Calculated properties

[DFT (r2SCAN)] cubic GaSb (gallium antimonide) [F-43m], silicon on the antimony sublattice at the Ga-core 30° Shockley partial dislocation, Burgers vector 1/6⟨112⟩, line along ⟨110⟩, glide plane (111), core structure: glide set, with its core atoms paired along the line, one defect per 17.3 Å of line: nearest-neighbor distance of Si in bulk, q = -1 = 2.42 Å, Löwdin charge of Si in the bulk, charge state -1 = -0.01 e
[DFT (r2SCAN)] cubic AlAs (aluminum arsenide) [F-43m], silicon on the aluminum sublattice at the As-core 30° Shockley partial dislocation, Burgers vector 1/6⟨112⟩, line along ⟨110⟩, glide plane (111), core structure: glide set, with its core atoms paired along the line, one defect per 16.1 Å of line: nearest-neighbor distance of Si at the dislocation core, charge state +1 = 2.35 Å, Löwdin atomic charge of Si at the dislocation core (defect charge state +1) = 0.41 e, core-centre distance of the minimum-energy site, charge +1 = 6.7 Å, Voronoi excess volume, before segregation, of its most favourable core site at charge +1 = -2.7 %